Sr2PI (R-3m), Rb on Sr's site; the study of a defect (r²SCAN, against HSE06's band edges, with one trapped carrier's self-interaction removed); defect's formation energy in mid-gap, under the growth that favours it 1.40 eV
CaGe4O9 (C2), point defect Au_i; the study of a defect (r²SCAN, against HSE06's band edges); defect's formation energy in mid-gap, under the growth that favours it 1.89 eV; mid-gap cost of interstitial Au from its element 1.89 eV
YMgScO4 (Pnma), point defect Ar_i; the study of a defect (r²SCAN, against HSE06's band edges); defect's formation energy in mid-gap, under the growth that favours it 6.64 eV; interstitial's formation energy in mid-gap, from its element 6.64 eV
AgCuZnSiTe4 (I-4), point defect H_i; the study of a defect (r²SCAN, against HSE06's band edges); defect's formation energy in mid-gap, under the growth that favours it 1.57 eV
ordered Mg0.5Cd0.5BeS2 (C222_1), point defect P_S; the study of a defect (r²SCAN, against HSE06's band edges); defect's formation energy in mid-gap, under the growth that favours it 1.24 eV
PbS (Cmcm), Tl on Pb's site; the study of a defect (r²SCAN+rVV10, against HSE06's band edges); defect's formation energy in mid-gap, under the growth that favours it -0.09 eV
LiAgB2S4 (I-4), point defect P_S; the study of a defect (r²SCAN, against HSE06's band edges); defect's formation energy in mid-gap, under the growth that favours it 1.69 eV
AgCO2 (P2_1/c), point defect Cd_Ag; the study of a defect (r²SCAN, against HSE06's band edges); defect's formation energy in mid-gap, under the growth that favours it 0.59 eV
chalcopyrite ZnSiAs2, point defect H_i; the study of a defect (r²SCAN, against HSE06's band edges); defect's formation energy in mid-gap, under the growth that favours it 1.84 eV
LiBeSb (P6_3mc), point defect H_i; the study of a defect (r²SCAN, against HSE06's band edges); defect's formation energy in mid-gap, under the growth that favours it 1.45 eV
Zn3BeTe4 (Pmn2_1), point defect H_i; the study of a defect (r²SCAN+rVV10, against HSE06's band edges); defect's formation energy in mid-gap, under the growth that favours it 1.61 eV
Y4O4TeF2 (R-3m), interstitial H; the study of a defect (r²SCAN, against HSE06's band edges); defect's formation energy in mid-gap, under the growth that favours it 0.35 eV
zinc-blende ZnS (F-43m), P on S's site; the study of a defect (r²SCAN, against HSE06's band edges, with one trapped carrier's self-interaction removed); defect's formation energy in mid-gap, under the growth that favours it 0.67 eV
BeCN2 (Cmc2_1), point defect H_i; the study of a defect (r²SCAN, against HSE06's band edges); defect's formation energy in mid-gap, under the growth that favours it 0.54 eV
chalcopyrite CuGaTe2 (I-42d), point defect H_i; the study of a defect (r²SCAN+rVV10, against HSE06's band edges); defect's formation energy in mid-gap, under the growth that favours it 1.91 eV
La3Bi5O8I8 (Cmm2), point defect Pb_Bi; the study of a defect (r²SCAN+rVV10, against HSE06's band edges, with one trapped carrier's self-interaction removed); defect's formation energy in mid-gap, under the growth that favours it 0.37 eV
MgAlBO4 (P1), N on O's site; the study of a defect (r²SCAN, against HSE06's band edges); defect's formation energy in mid-gap, under the growth that favours it 1.96 eV
Ag20Ge10OS20 (P-1), point defect H_i; the study of a defect (r²SCAN, against HSE06's band edges); defect's formation energy in mid-gap, under the growth that favours it 1.25 eV
Li2ZnGeS4 (Pc), point defect Ga_Ge; the study of a defect (r²SCAN, against HSE06's band edges, with one trapped carrier's self-interaction removed); defect's formation energy in mid-gap, under the growth that favours it 0.11 eV
Cs3GeTe3 (C2/c), interstitial H; the study of a defect (r²SCAN+rVV10, against HSE06's band edges); defect's formation energy in mid-gap, under the growth that favours it 1.39 eV; formation energy of interstitial H⁺ at the valence-band top 0.44 eV
K6Pd3Br4Cl8 (Amm2), S on Cl's site; the study of a defect (r²SCAN+rVV10, against HSE06's band edges); defect's formation energy in mid-gap, under the growth that favours it 2.37 eV
Rb3Nd3SeS5 (P6_3), point defect P_S; the study of a defect (r²SCAN, against HSE06's band edges); defect's formation energy in mid-gap, under the growth that favours it 1.33 eV
ordered CdSe0.75S0.25 (P-43m), point defect Cl_S; the study of a defect (r²SCAN, against HSE06's band edges); defect's formation energy in mid-gap, under the growth that favours it -0.37 eV
Rb6Sn2O3Br4 (P-3m1), Se on Br's site; the study of a defect (r²SCAN+rVV10, against HSE06's band edges, with one trapped carrier's self-interaction removed); defect's formation energy in mid-gap, under the growth that favours it 0.06 eV
ordered BeTe0.25Se0.75 (Pmn2_1), point defect N_Se; the study of a defect (r²SCAN+rVV10, against HSE06's band edges); defect's formation energy in mid-gap, under the growth that favours it 0.68 eV
Cs2PdSi5S12 (I4/mcm), point defect P_S; the study of a defect (r²SCAN, against HSE06's band edges); defect's formation energy in mid-gap, under the growth that favours it 2.10 eV; peak energy of the acceptor's emission 1.37 eV; defect's classical barrier to capture 1.04 eV
orthorhombic perovskite SrZrO3 (Pnma), point defect Cu_i; the study of a defect (r²SCAN, against HSE06's band edges); defect's formation energy in mid-gap, under the growth that favours it 2.69 eV; mid-gap cost of interstitial Cu from its element 2.69 eV
SiSe (P21/c), interstitial H; the study of a defect (r²SCAN+rVV10, against HSE06's band edges); defect's formation energy in mid-gap, under the growth that favours it 1.52 eV
wurtzite CdSe (P6_3mc), point defect Ag_Cd; the study of a defect (r²SCAN, against HSE06's band edges, with one trapped carrier's self-interaction removed); defect's formation energy in mid-gap, under the growth that favours it 0.62 eV
chalcopyrite CuGaS2 (I-42d), point defect H_i; the study of a defect (r²SCAN+rVV10, against HSE06's band edges); defect's formation energy in mid-gap, under the growth that favours it 2.12 eV; formation energy of interstitial H⁺ at the valence-band top 1.02 eV
MgHg4Te5 (I-4m2), interstitial H; the study of a defect (r²SCAN+rVV10, against HSE06's band edges); defect's formation energy in mid-gap, under the growth that favours it 1.26 eV
HfS3 (P21/m), P on S's site; the study of a defect (r²SCAN+rVV10, against HSE06's band edges); defect's formation energy in mid-gap, under the growth that favours it 2.10 eV